DFT results

| Formula | Space group | Case | Functional | Specific surface energy [J/m2] |
|---|---|---|---|---|
| pyrite-type SiP₂ (001) | - | 11.4 Å film | PBEsol | 0.73 |
| W₂Ta (100) | Fmmm, No. 69 | 4.8 Å film | EAM (force field) | 2.75 |